Computed values

Compound; Space group; Case; Theory; Result
CdO3Zn2; No. 186; -; PBE; volume 13.9 Å³ per atom
Ni5Pd3Si8; No. 8; uniaxially strained by -1.5% along [001]; LDA; "density of states within about 0.4 eV of the Fermi level 0.262 states/eV per atom; energy relative to the unstrained cell 1.720 meV/atom; uniaxial stress, positive in tension -2.968 GPa"